Simulation summary

According to r2SCAN meta-GGA, an O vacancy in a stack of monoclinic HfO2(010) between TiN(001) electrodes with 3.7 more O per nm² (7.0 Å from the electrode's outer plane at interface 1, in the monoclinic HfO2, at a site bonded to 4 Hf, 9.4×10¹³ per cm²) (remark: one site in one model) has a q at EF of the electrode of 2 e, a number of electrons transferred from the defect to the electrode (Bader) of 1.09 and a shortest distance across the vacancy, Hf-Hf of 3.61 angstrom.